Calculated properties

When SrSn2O5 (Pbam) is calculated with HSE06 hybrid DFT, the a-axis lattice thermal conductivity at 300 K (BTE, HSE06) is 3.57 W/(m K), the HSE06-BTE κl ∥ b at 300 K is 5.91 W/(m K), the BTE-predicted c-direction phonon thermal conductivity κph at 300 K in HSE06 is 6.66 W/(m K), the Λ50 at 300 K (phonon BTE, HSE06) is 48.1 nm, the isotopically pure mean κL at 300 K (HSE06, BTE) is 5.45 W/(m K) and the 4ph share of the total scattering rate of heat-carrying phonons at 300 K (HSE06 phonon BTE) is 5.6 %.
When NdScO3 (Pnma) is calculated with HSE06 hybrid DFT, the a-axis lattice thermal conductivity at 300 K (BTE, HSE06) is 4.69 W/(m K), the HSE06-BTE κl ∥ b at 300 K is 4.70 W/(m K), the BTE-predicted c-direction phonon thermal conductivity κph at 300 K in HSE06 is 5.51 W/(m K), the Λ50 at 300 K (phonon BTE, HSE06) is 72.5 nm, the isotopically pure mean κL at 300 K (HSE06, BTE) is 5.00 W/(m K) and the 4ph share of the total scattering rate of heat-carrying phonons at 300 K (HSE06 phonon BTE) is 9.8 %.
When SrO2 (strontium dioxide) (No. 71) is calculated with HSE06 hybrid DFT, the a-axis lattice thermal conductivity at 300 K (BTE, HSE06) is 4.96 W/(m K), the HSE06-BTE κl ∥ b at 300 K is 4.17 W/(m K), the BTE-predicted c-direction phonon thermal conductivity κph at 300 K in HSE06 is 6.66 W/(m K), the Λ50 at 300 K (phonon BTE, HSE06) is 25.2 nm, the isotopically pure mean κL at 300 K (HSE06, BTE) is 5.27 W/(m K) and the 4ph share of the total scattering rate of heat-carrying phonons at 300 K (HSE06 phonon BTE) is 31.9 %.
We ran HSE06 hybrid DFT on YSc2N3 (P-3m1) and found that its a-axis lattice thermal conductivity at 300 K (BTE, HSE06) is 16.77 W/(m K), its HSE06-BTE κl ∥ b at 300 K is 16.77 W/(m K), its BTE-predicted c-direction phonon thermal conductivity κph at 300 K in HSE06 is 15.06 W/(m K), its Λ50 at 300 K (phonon BTE, HSE06) is 36.8 nm, its isotopically pure mean κL at 300 K (HSE06, BTE) is 16.20 W/(m K) and its four-phonon contribution to the total scattering rate of heat-carrying phonons at 300 K (HSE06) is 5.8 %.
We ran HSE06 hybrid DFT on AlRhO3 (No. 194) and found that its a-axis lattice thermal conductivity at 300 K (BTE, HSE06) is 111.62 W/(m K), its HSE06-BTE κl ∥ b at 300 K is 111.62 W/(m K), its BTE-predicted c-direction phonon thermal conductivity κph at 300 K in HSE06 is 50.88 W/(m K), its Λ50 at 300 K (phonon BTE, HSE06) is 131.2 nm, its isotopically pure mean κL at 300 K (HSE06, BTE) is 91.47 W/(m K) and its 4ph share of the total scattering rate of heat-carrying phonons at 300 K (HSE06 phonon BTE) is 2.4 %.
When double perovskite strontium aluminum niobate is calculated with HSE06 hybrid DFT, the a-axis lattice thermal conductivity at 300 K (BTE, HSE06) is 8.68 W/(m K), the HSE06-BTE κl ∥ b at 300 K is 8.68 W/(m K), the BTE-predicted c-direction phonon thermal conductivity κph at 300 K in HSE06 is 8.68 W/(m K), the Λ50 at 300 K (phonon BTE, HSE06) is 6.5 nm, the isotopically pure mean κL at 300 K (HSE06, BTE) is 8.71 W/(m K) and the 4ph share of the total scattering rate of heat-carrying phonons at 300 K (HSE06 phonon BTE) is 18.1 %.
When CuAl3P2Se2 (No. 115) is calculated with HSE06 hybrid DFT, the a-axis lattice thermal conductivity at 300 K (BTE, HSE06) is 10.89 W/(m K), the HSE06-BTE κl ∥ b at 300 K is 10.89 W/(m K), the BTE-predicted c-direction phonon thermal conductivity κph at 300 K in HSE06 is 4.23 W/(m K), the Λ50 at 300 K (phonon BTE, HSE06) is 52.7 nm, the isotopically pure mean κL at 300 K (HSE06, BTE) is 8.80 W/(m K) and the 4ph share of the total scattering rate of heat-carrying phonons at 300 K (HSE06 phonon BTE) is 13.4 %.
When ZnAl2Se2S2 (C2) is calculated with HSE06 hybrid DFT, the a-axis lattice thermal conductivity at 300 K (BTE, HSE06) is 9.08 W/(m K), the HSE06-BTE κl ∥ b at 300 K is 12.20 W/(m K), the BTE-predicted c-direction phonon thermal conductivity κph at 300 K in HSE06 is 9.83 W/(m K), the Λ50 at 300 K (phonon BTE, HSE06) is 156.8 nm, the isotopically pure mean κL at 300 K (HSE06, BTE) is 11.01 W/(m K) and the 4ph share of the total scattering rate of heat-carrying phonons at 300 K (HSE06 phonon BTE) is 6.4 %.